DFT results

Within DFT-r2SCAN, the B_C-v_Si complex in 4H-silicon carbide (P63mc) (Si_h–C_k site pair, total magnetization 0 μ_B (q = +3) and 1 μ_B (q = +2)) (remark: it has rearranged away from the named sites; the spin is unsure; may be a broken-symmetry spin state; one charge is never the lowest (negative U)) is found to have a mass-weighted displacement ΔQ between charge states +3 and +2 of 0.79 amu^½ Å and a largest atomic displacement between the +3 and +2 charge states of 0.11 Å.
Ca on Hf's site next to interstitial F in monoclinic HfO2 (P21/c) (net spin 0 μB at charge -1 and 1 μB at charge -2) was studied in DD-r²SCAN (remark: the same atoms are lower as another defect; it has rearranged away from the named sites; one charge is never the lowest (negative U)), where its mass-weighted displacement ΔQ between charge states -1 and -2 equals 4.21 amu^½ Å and its largest atomic displacement between the -1 and -2 charge states equals 0.54 Å.